{"compound": "α-cristobalite SiO2(101) with 4.9 Q3 silanols (single Si-OH) per nm²", "system": "reaction O-Hf(NEt2)3* + H → O-Hf(NEt2)2* + HNEt2 (ligand's removal by a hydrogen atom; following O-H* + Hf(NEt2)4 → O-Hf(NEt2)3* + HNEt2; the grafted Hf is bonded to one O and one OH of the surface), 1.63 nm² slab cell", "method": "ωB97M-V//r2SCAN+rVV10", "remark": "not checked against measurements; the surface has already gained unpaired spins", "E_ads of the unreacted molecule (negative = bound) [eV]": -0.32}
{"compound": "otherwise H-covered Si(001) with a (2×1) reconstruction", "system": "reaction SiH2Br2(g) → SiH2Br* + Br* (dissociative adsorption) at neighbouring atoms of two dimers in one row (bare Si and bare Si), 2.36 nm² slab cell", "method": "RPBE//r2SCAN+rVV10", "remark": "not checked against measurements", "E_ads of the unreacted molecule (negative = bound) [eV]": 0.11, "reaction energy relative to the separated reactants [eV]": -1.97}
{"compound": "Ge(100)-(2×1), with one I on each dimer atom", "system": "etch step (*Ge)2(*GeI)GeI + I2(g) → (*Ge)(*GeI)GeI2 + *GeI (I2 breaking the Ge-Ge back bond), 1.28 nm² cell", "method": "rev-vdW-DF2//r2SCAN+rVV10", "remark": "not checked against measurements", "adsorption energy ΔE_ads of the unreacted species (more negative = more strongly bound) [eV]": -0.38, "reaction energy from separated reactants to product [eV]": 0.95}